DFT results

Crystal	Space group	System	Functional	Conduction-band effective mass [m_0]
ordered K1.5Rb1.5H2Br	C2	-	PBEsol	0.62
AgGaTe2 (silver gallium ditelluride)	I-42d	+1.5% (001) biaxial strain, out-of-plane dimension fixed	r2SCAN	0.07
HfSn2SSe5	P3m1	-	rev-vdW-DF2	0.39
YbBr2 (ytterbium dibromide)	P-3m1	-	rVV10	0.27
ordered OsSbTe0.5S0.5	P-1	-1.2% uniaxial strain parallel to [010]	PBEsol	0.49
SrS3 (strontium trisulfide)	Aea2	(001) biaxial strain, ε = +1.2%	GLLB-SC	0.86
C6H8N2	P2_1/c	-	r²SCAN+D4	2.11
ordered Hf0.5Zr0.25Ti0.25O2	Pm	+2% uniaxial strain parallel to [001]	PBEsol	1.30